- hydroxylated α-Al2O3(0001), with 15.3 bridging OH per nm², surface O atom (bonded to 2 Al, and to Ti of the adsorbate; level with the adsorbate-free surface's top heavy atom; one of 2 alike) beside the adsorbed product of the step O-H* + O-TiCl3* → (O)2TiCl2* + HCl (earlier: TiCl4 binds at O-H and loses Cl as HCl), coverage 0.73 per nm²: r2SCAN on r2SCAN+rVV10 geometries (remark: the product may have lower forms) ground-state Bader charge of O -1.33 e, Bader charge of O with the core hole (hole charge included) -0.82 e, range of initial-state O 1s core-level shifts among like atoms (max − min) 0.35 eV